{"formula": "BN", "case": "PKA on the N sublattice, hexagonal BN structure, bonded to 3 B, 192-atom cell at 0 K, at r2SCAN+rVV10's lattice, kicked about 3° off [-1010], 3° from pointing at a bonded neighbour, on a line that passes 0.1 Å from the B atom 1.4 Å ahead, one trajectory after a recoil of 88.7 eV", "xc": "PBEsol on r²SCAN geometries", "remark": "not checked against measurements", "trajectory's peak potential energy above that of the defect-free crystal [eV]": 57.27}